Simulation summary

formula & system & functional & remark & minimum bond distance r$_{min}$(Hf–O) [Å] & longest Hf–O bond length [Å] & hafnium–bromine bond distance to the adsorbate [Å] \\
\hline
clean m-HfO$_2$($\bar{1}$11) & surface Hf atom (bonded to 6 O, and to Br of the adsorbate; 1.3 Å below the adsorbate-free surface's top heavy atom; one of 4 alike) beside reacted SiBr4 (split into Br3Si (on Hf and O) and Br (on Hf)), coverage 0.76 per nm² & r²SCAN+rVV10 & other products may be lower & 2.08 & 2.22 & 2.69 \\